formula; symmetry; case; method; remark; ionization potential [eV]
rhombohedral InSe; R3m; freestanding sheet, 3 layers; LDA; doubtful; 5.56